Simulation summary

Q: What does r2SCAN give for Rh2 Si1 [No. 62] (Co2Si structure with b < a < c, under uniaxial tensile stress in the [010] direction)?
A: The lowest phonon frequency at 10% tensile strain (small-supercell wavevectors, translational modes excluded, negative if imaginary) is 0.38 THz.

Task: estimate the LAK on r2SCAN geometries result for a Zn atom (bonded to 4 O; 3.99 Å from the defect) at interstitial H (charge -1; as H on metal; nearest metals Zn at 1.6 Å, Ga at 1.8 Å, In at 3.1 Å, In at 3.3 Å and In at 3.3 Å) in amorphous phase of In-Ga-Zn-O with 3:1:1 cation stoichiometry (remark: such values missed their lab check; a learned potential made the glass; usually not the lowest form at this charge).
Answer: electric quadrupole interaction constant C_Q(⁶⁷Zn) 23.5 MHz

Task: estimate the harmonic transition-state theory on r2SCAN+rVV10//rev-vdW-DF2 result for the reaction Rh(CH2CHCH2)(CO)2* → Rh(CH2CHCH2)(CO)* + CO* on Si-terminated MnP-type RhSi(011) (axes b < a < c) precovered with 3.8 CH2CHCH2 per nm² (1.58 nm² of surface per periodic cell) (remark: the same calculation in rev-vdW-DF2 missed its lab check on clean surfaces' barriers; the layer has a lower arrangement that the search missed; the layer rearranges into a higher form than its reference, and a lower one may exist; any barrier to entering the layer is left out; may be too fast, as any rise to the separated fragments isn't counted).
Answer: log10(reaction probability per collision from the gas) at 300 °C, site blocking by the layer ignored 0.0

Task: estimate the harmonic transition-state theory on RPBE//rev-vdW-DF2 result for the bond-breaking step that turns adsorbed Al(C2H5)3F into adsorbed Al(C2H5)3 plus fluorine adatom on Al/Ru-terminated RuAl(110) (remark: a bond is so stretched that an adsorbate may be little more than its pieces).
Answer: lg(k_fwd/s⁻¹) at 200 °C 10.4, lg(k_fwd/s⁻¹) at 300 °C 10.8 and lg(k_fwd/s⁻¹) at 400 °C 11.1

Q: What does PBEsol give for a cluster of 2 Zn atoms on the bare GaN(10-10) surface (most stable structure located, not reacted with the substrate) (remark: the same calculation in r2SCAN+rVV10 missed its lab check)?
A: The binding energy per atom relative to isolated adatoms (positive = bound) is 0.01 eV, the E_detach (one atom to an isolated adatom) is 0.01 eV, the excess energy per atom relative to the bulk metal is 0.55 eV and the E_b = (E_slab + n E_atom − E_cluster/slab)/n is 1.03 eV.

Q: What does transition-state theory on PBEsol give for a single Mn adatom at a B step (with a triangular microfacet) of Ru(0001) (remark: the same calculation in r2SCAN+rVV10 missed its lab check on barriers; the search for paths was incomplete; a saddle lies slightly off the traced path; the prefactor is assumed, and may be tenfold off)?
A: The step-edge exchange rate per path for adatom descent at 25 °C is 0.0014 s⁻¹, the step-edge exchange rate per path for adatom descent at 100 °C is 1.6 s⁻¹, the step-edge exchange rate per path for adatom descent at 250 °C is 5100 s⁻¹ and the step-edge exchange rate per path for adatom descent at 400 °C is 440000 s⁻¹.

Task: estimate the HISS result for F on O's site next to a vacancy of O in alpha-Al2O3 [R-3c] (net spin 1 μB at charge +2 and 0 μB at charge +1) (remark: the pair isn't bound at some charges; such values missed their lab check).
Answer: energy released on relaxing charge state +2 from the equilibrium geometry of charge state +1 to its own 1.80 eV, Huang–Rhys S of the final charge state +2 after a vertical transition at the geometry of charge state +1 29, ħω_eff, charge state q = +2, along the +2/+1 configuration coordinate 55 meV, energy released on relaxing charge state +1 from the equilibrium geometry of charge state +2 to its own 1.71 eV, Huang–Rhys S of the final charge state +1 after a vertical transition at the geometry of charge state +2 28 and ħω_eff, charge state q = +1, along the +2/+1 configuration coordinate 54 meV

Q: What does PBEsol ΔSCF on r2SCAN+rVV10 geometries give for an O atom (bonded to C, and to Zn of the surface) of intact adsorbed HCOOH on fluorinated wurtzite ZnO(10-10), with 11.9 F per nm² (coverage 0.75 per nm²) (remark: its lab check passed, but had no case like this; the surface is metastable, as it has a lower form; at best metastable, as a reacted form is lower)?
A: The O 1s binding energy (referenced to the vacuum level of the adsorbate-free surface, calibrated to one measured line) is 539.09 eV and the oxygen 1s core-electron binding energy shift (ΔCEBE) from the same level in the substrate is 1.90 eV.

Q: What does ωB97X-D3(BJ) give for the product complex of the gas-phase ligand exchange Mo((CH3)3CN)2(N(CH3)2)2 + AlH3 → MoH((CH3)3CN)2(N(CH3)2) + AlH2(N(CH3)2) (singlet)?
A: The molar entropy at 298 K and 1 bar referenced to the isolated reactants is -201.8 J/(mol K), the d(N–Al) of the additional bond between the reactants is 1.93 angstrom, the N-Al MBO (additional reactant–reactant bond) is 0.64 and the Hirshfeld partial charge summed over the first reactant's atoms is 0.16 e.

Task: estimate the r2SCAN+rVV10 result for monoclinic (P21/c) ZrO2 with V on 6.25% of cation sites and N on 3.12% of anion sites (no applied stress, one SQS realization with cell contents Zr30V2O62N2).
Answer: tr(ε^S)/3 (static, relative) 20.6, lowest principal static dielectric constant at constant strain 17.5, intermediate principal static dielectric constant (strain-clamped) 22.2 and largest principal low-frequency dielectric constant, clamped (fixed strain) 22.3

Q: What does B3LYP-D4/C-PCM give for the aqueous cleavage of the Si-N bond of SiF3-NHSiH3 (a cluster model of silicon nitride) by water (1 further explicit water, in pure water, associative path) (remark: this method missed its lab check; ωB97M-V's Si-N barriers are far below those from measured etch rates)?
A: The ΔG at 25 °C from the lower to the upper of the two points defining the ωB97M-V barrier is 57.1 kJ/mol.

Q: What does HISS give for a Si vacancy near the interface of Si2N2O on Si(001) (5.0 Å into the Si from interface 2, at a site bonded to 4 Si, Fermi level at the VBM of Si, against Si) (remark: one site in one model; its rebonding leaves an atom further out short of a bond; not converged with the cell's size; not checked against measurements)?
A: The defect formation energy in charge state +2 is 3.56 eV.